Task: estimate the PBE+D3(BJ) result for monoclinic W2Nb2Se7Te (Cm) (+3% biaxial strain in the (100) plane, other dimensions held).
Answer: strain-induced change in total energy 21.72 meV atom⁻¹ and direction-averaged in-plane stress σip (positive for tension) 5.421 GPa